Simulation summary

Formula	System	Functional	Remark	Result
surface reaction CHCCHO(ads) + O(ads) → CHCCO(ads) + OH(ads) on Cu(111)	-	RPBE//rev-vdW-DF2	not checked against measurements	reaction energy at infinite separation of the adsorbed species -0.34 eV
amorphous Ga-Zn oxide (Ga:Zn = 1:5)	Zn atom (neighbours O at 1.90, 1.92 and 1.94 Å; nearest metal Zn at 2.91 Å; 2.26 Å from the defect) at an O vacancy (charge +2; the missing O was bonded to 1 Ga and 3 Zn; nearest metals Zn at 2.3 Å, Zn at 2.4 Å, Ga at 2.7 Å, Zn at 2.7 Å and Zn at 3.2 Å)	r2SCAN meta-GGA	such values missed their lab check; a learned potential made the glass	C_Q (e²qQ/h) of ⁶⁷Zn 50.6 MHz; electric field gradient asymmetry parameter 0.34
AlMe3 adsorbed on hydroxylated α-Al2O3(1-102), with 4.1 terminal OH and 4.1 bridging OH per nm²	coverage 0.82 per nm², reacted: split into AlC2H6 (on Al and O) and CH3 (on Al), 1 Al-C bond opened	r2SCAN+rVV10	not checked against measurements; counts from the monomer, though the vapour can be largely dimers; other products may be lower	E_ads for reactive adsorption from the gas phase (negative if exothermic) -2.45 eV
Ge-doped GaN (P63mc, 2.78% of N sites substituted, 1.2×10²¹ cm⁻³)	periodic array of neutral dopants, at the undoped r2SCAN lattice, no spin-orbit coupling	TASK on r2SCAN geometries	not checked against measurements; the valence band edge is ill-defined	calculated mean energy of the lowest minority-spin impurity band in the gap (above the valence band edge) 0.83 eV; calculated bottom of the lowest minority-spin impurity band in the gap (above the valence band edge) 0.77 eV; calculated top of the lowest minority-spin impurity band in the gap (above the valence band edge) 0.86 eV; filling of the lowest minority-spin impurity-derived band between the VBM and CBM 100 %; share on Ge of the lowest minority-spin impurity band in the gap 30 %; neighbor-atom character around Ge of the lowest in-gap impurity band in the minority-spin channel 25 %